NaH2PO4 (No. 43) / DFT-HSE06 / formation energy per atom -1.86 eV/atom [experiment: NaH2PO4 (P21/c): formation enthalpy -1536.8 kJ/mol (298 K)]